Calculations on Mg incorporated on the Al sublattice (Mg_Al) in α-Al2O3 [R-3c] (charge +1, spin 1, about C1 symmetry, nucleus: Al with 6 O at 1.82 to 1.98 Å, 1.87 Å from the atom with the most spin) with PBEsol on HSE06 geometries yield a ²⁷Al CQ of -2.34 MHz and a net unpaired spin inside the atomic Voronoi polyhedron of -0.004 electrons.
Calculations on gaseous Ru(CO)(CNMe)⁺ (doublet, cation of: carbonyl(methyl isocyanide)ruthenium) with B2GP-PLYP-D3(BJ)//ωB97X-D3(BJ) yield a quartet-state electronic energy with respect to the doublet state of 0.27 eV.